First-principles data

Q: What does MACE-MPA-0+D3(BJ) (machine-learned potential) give for Bi2IBr (space group C2/m)?
A: The formation energy from the elements is -0.61 eV atom⁻¹.

Q: What does DFT (PBE) give for Al₂Ru₄NbTi (space group R-3m) (remark: doubtful: it includes the strain energy of another functional's geometry)?
A: The formation energy from the elements is -0.70 eV atom⁻¹.